Computed values

GGA-PBEsol gives a (100)-oriented film of CuNiO2 (with a thickness of about 7 Å, orientation given in the ordered crystal's own axes) a N(E) within ~0.2 eV of EF of 0.368 states/eV per atom, a spin polarisation in the vicinity of the Fermi level of 31.96 % and a highest spin magnetic moment among all atomic sites of 1.165 μ_B. DFT-LDA predicts that the neutral Ga vacancy (VGa) in orthorhombic GaAl2As3 (space group Cmc21) (72-atom supercell) (remark: doubtful: the moment doesn't fit the electron count, so bands are partly filled on this k-mesh) has a theoretical widest band gap in the vicinity of the Fermi level of 1.049 eV and a theoretical gap between the highest occupied and lowest unoccupied levels of 0.000 eV. r2SCAN+SOC predicts that the tetragonal HfPd2Cu (100) surface (space group I4/mmm) (3.9 Å thick) (remark: doubtful: it includes the strain energy of another functional's geometry) has a surface formation energy of 2.1 J m⁻². GGA-PBEsol predicts that rhombohedral CoAg2Cu (space group R3m) has an elastic constant C12 of 121.6 GPa, an elastic constant C13 of 91.50 GPa, an elastic constant C33 of 228.7 GPa, an elastic constant C44 of 37.42 GPa, a highest spin magnetic moment among all atomic sites of 1.721 μ_B and a νH of 0.351. r²SCAN predicts that monoclinic Al4SeS3Te2 (space group Cm) has a mean interatomic distance between selenium and its 3 nearest neighbouring atoms of 2.428 Å and a mean interatomic distance between sulfur and its 3 nearest neighbouring atoms of 2.302 Å. HSE predicts that the hexagonal CoNiAs (10-10) surface (space group P-62m) (10.4 Å thick) has an E_vac − EF of 4.8 eV. HSE predicts that the hexagonal VNiGa (11-20) surface (space group P-6m2) (10.1 Å thick) has a theoretical E_gap of 0.0 eV. r2SCAN+rVV10 gives orthorhombic LaCuO3 (space group Ama2) a formation energy of -2.3 eV/atom. r²SCAN gives a 2D slab of SrS2O6 a CBM depth below vacuum of 1.9 eV. r²SCAN predicts that FeBi2F8 (space group C2/m) has a volume per atom of 15 Å3/atom. HLE17 predicts that the neutral N vacancy (VN) (next to 6 Hf) in monoclinic Hf4NbC2N3 (space group C2/m) (30-atom supercell) has a N(E) within ~0.4 eV of EF of 0.315 states/eV per atom. r²SCAN gives infinite-layer CaCuO2 a N(E) within ~0.4 eV of EF of 0.180 states/eV per atom, a Voigt–Reuss–Hill shear modulus of 74.98 GPa, a modulus of elasticity (Hill average) of 190.4 GPa, an elastic constant C11 of 331.7 GPa, an elastic constant C12 of 160.1 GPa and an elastic constant C13 of 36.17 GPa. r²SCAN predicts that orthorhombic Hg8STe7 (space group Fmm2) has a lattice parameter a of 9.192 Å, a cell length b of 18.38 Å and a unit cell dimension c of 12.94 Å. HSE predicts that GaAl2PSb2 (space group Imm2) has a volume per atom of 26 Å3/atom. SevenNet-l3i5 (machine-learned potential) gives the trigonal Rb2RhF6 (11-20) surface (space group P-3m1) (11.8 Å thick) a surface formation energy of 0.3 J m⁻². PET-OMat-S (machine-learned potential) gives Ru substituting for Fe (next to 8 Al) in Fe4GaAl3 (space group Pmmm) (1 in 16) a substitution energy E_sub of -0.6 eV. r²SCAN gives orthorhombic Ta4RuRh3Ga2Al2 (space group Imm2) a shear sound speed (polycrystalline) of 2.354 km/s and a Debye temperature from elastic constants of 319.0 K. r²SCAN gives monoclinic Cs2AcLaS4 (space group P2/m) a lattice parameter a of 7.633 Å, a cell length b of 4.406 Å and a unit cell dimension c of 8.493 Å. r²SCAN predicts that the tetragonal CuGaAl (100) surface (space group P4/nmm) (22.4 Å thick) has a nearest-neighbor distance averaged over all atoms of 2.474 Å, a z_max − z_min of the slab's atomic positions of 20.41 Å and a minimum atomic pair distance r_min of 2.466 Å. GGA-PBEsol gives the neutral O vacancy (VO) (site 7 of 8) in monoclinic TiGeO4 (space group Cm) (36-atom cell, μi = μi(pure element)) a formation energy E_f of 4.0 eV. r²SCAN gives monoclinic Pd3Ni3Ag2Sn4 (space group P2/m) a lattice parameter a of 5.576 Å, a cell length b of 4.480 Å and a unit cell dimension c of 7.765 Å. BEEF-vdW gives the tetragonal Sc3SnO (100) surface (space group P4/mbm) (12.3 Å thick) (remark: doubtful: it includes the strain energy of another functional's geometry) a surface formation energy of 1.2 J m⁻². r²SCAN predicts that the (11-20) surface of Li2SrSe2 (space group P-3m1) (8.6 Å film) has an ionisation energy of 5.0 eV. HSE12s predicts that orthorhombic Pb3SnSe4 (space group Pmn21) has a theoretical widest band gap in the vicinity of the Fermi level of 0.586 eV and a theoretical gap between the highest occupied and lowest unoccupied levels of 0.586 eV. GGA-PBEsol predicts that a La atom occupying a Ti lattice site (LaTi) (6-fold site) in Ti3C2Si MAX phase (doped with 5.56% lanthanum) has a N(E) within ~0.4 eV of EF of 0.313 states/eV per atom. GGA-PBEsol gives rhombohedral GeSi5 (space group R3) a lattice parameter a of 6.666 Å and a unit cell dimension c of 19.09 Å. WC gives rhombohedral Fe2O3 (space group R-3c) a magnetic moment per atom of 0.4 μB per atom. Experiment gives it a saturation moment per atom of 0.002 μB (α (hematite), in a saturating field, along perpendicular to [111], weak ferromagnetic moment of canted antiferromagnet). HSE12s predicts that the monoclinic Cu2HgGeSSe3 (010) surface (space group Cm) (12.1 Å thick) (remark: doubtful: it includes the strain energy of another functional's geometry) has a surface formation energy of 0.4 J m⁻². GGA-PBEsol gives P substituting for S in Cs2TaSI5 (space group I4mm) (1 in 4) a substitution energy E_sub of 2.8 eV. HISS gives the tetragonal Hf4MnRh3 (110) surface (space group P4/mmm) (4.5 Å thick) (remark: doubtful: it includes the strain energy of another functional's geometry) a surface formation energy of 1.5 J m⁻². r2SCAN+D3(BJ) predicts that monoclinic Zr2Se3Te (space group C2/m) has a formation energy of -1.4 eV/atom. HSE predicts that trigonal KBaSb (space group P31m) has a theoretical widest band gap in the vicinity of the Fermi level of 1.209 eV and a theoretical gap between the highest occupied and lowest unoccupied levels of 1.209 eV.